Simulation summary

Compound  Symmetry  System  Method  Result
Ni2 S6 Ta9  P-62m, No. 189  Se<sub>S</sub> (4-fold site), dopant: Se, 8.33%  r²SCAN  a-axis lattice constant 10.15 Å; unit-cell parameter c 3.390 Å; avg. dopant–NN distance (4 neighbors) 2.581 Å; relative variation of the volume per atom 0.384 %
Ag1 As3 Ge2  Cc, No. 9  Se<sub>As</sub> (site 1 of 3), 1 out of 18  r²SCAN  a-axis lattice constant 7.011 Å; b lattice parameter 12.34 Å; unit-cell parameter c 7.051 Å; avg. dopant–NN distance (4 neighbors) 2.605 Å; relative variation of the volume per atom 0.960 %